DFT results

Q: What does PET-MAD-S 1.6 (machine-learned potential) give for a neutral Sb antisite on the Ag site (site 3 of 4) in Ag6SnSb in Pmm2, #25 (32-atom cell, from the pure elements)?
A: The formation energy is 1.0 eV.

Task: estimate the r²SCAN result for a (10-10)-oriented WN surface in P6_3mc, #186 (10.0 Å film) (remark: doubtful: it includes the strain energy of another functional's geometry).
Answer: surface energy 1.1 J/m²

Task: estimate the GFN1-xTB (tight binding) result for Nb2TiMoS8 in Pm, #6 (remark: doubtful: the cell and its end members may not have kept one structure).
Answer: energy of mixing from NbTiS4 and NbMoS4 in the Pmn21 structure 17.14 meV/atom

Task: estimate the PET-OMat-S+D3(BJ) (machine-learned potential) result for ordered CdS0.5Se0.25Te0.25 in Cm, #8 (remark: without LO-TO splitting).
Answer: highest zone-center phonon 267 cm⁻¹

Task: estimate the MACE-MPA-0 (machine-learned potential) result for a neutral H interstitial in ZnAl2O4 spinel in Fd-3m (28-atom cell, from the pure elements).
Answer: formation energy 2.7 eV

Task: estimate the PBE+D3(BJ) result for a sheet of In2TeSe in R3m (2 layers).
Answer: mean distance to the nearest neighbour 2.753 Å, height between the outermost atoms 13.96 Å and mean spacing of the layers 8.480 Å

Task: estimate the PET-OMAD-S (machine-learned potential) result for a Ga atom occupying a Si lattice site (next to 4 Ge) in ordered Ge0.4Si0.6 in C2/m, #12 (1 in 18).
Answer: substitution energy 0.1 eV

Task: estimate the DFT-LDA result for a (010)-oriented Ti2N2O surface in Cc, #9 (5.1 Å film).
Answer: electron affinity 4.7 eV